HSE06 gives LiTlSe$_2$ (I$\bar{4}$2d) a theoretical VBM–CBM gap of 1.7 eV. LDA predicts that the (110) surface of RbPS3 (Immm) (5.4 Å film) has a theoretical VBM–CBM gap of 1.9 eV. HSE06 gives Cd$_5$Hg$_7$S$_{12}$ (Pm) a theoretical VBM–CBM gap of 1.1 eV. HSE06 gives a (0001) film of MgAg$_3$ (roughly 7 Å in thickness, outermost Ag sites occupied by Cu) a theoretical VBM–CBM gap of 0.0 eV.